Simulation summary

| Formula | Case | Functional | Remark | Lower bound for the imaginary wavenumber at the transition state [cm^-1] |
|---|---|---|---|---|
| low-cristobalite SiO2(101) carrying 4.9 single silanol (≡Si–OH) sites per nm² | etch step (*O)3GeF + HCl(g) → (*O)2GeClF + *OH (HCl breaking the Ge-O back bond; Ge in place of the reacting Si atom), 1.63 nm² cell | r2SCAN+rVV10 | so low a frequency is only rough | 143 |
| Si(111), with one H on each top Si atom | etch step (*Si)SiH3 + HF(g) + H2O(g) → *SiH + H2O(g) + SiH3F(g) (HF breaking the last Si-Si back bond, with H2O as the proton's relay), 1.15 nm² cell | r2SCAN+rVV10 | so low a frequency is only rough | 112 |